Calculated properties

Crystal, Space group, Case, Method, Remark, "E_seg per Sn atom (bulk → relaxed cleavage surface, negative values weaken cohesion) [eV]", Relative change in relaxed cleavage energy compared with the pristine crystal [%]
Cu, Fm-3m, "cleavage through a sheet of Sn on Cu sites in the (111) plane, 2.01 Sn per nm² or 1 per 9 primitive cells of the plane, neutral cell, cut between atomic planes 2.06 Å apart", r2SCAN, this method missed its lab check, -1.56, -16.0